Calculated properties

tetragonal NbZrCN (P4/mmm, no. 123), P4/mmm-type order, 33% pairs of dissimilar atoms
functional: optB88-vdW
remark: doubtful: it includes the strain energy of another functional's geometry
E_form: -1.21 eV per atom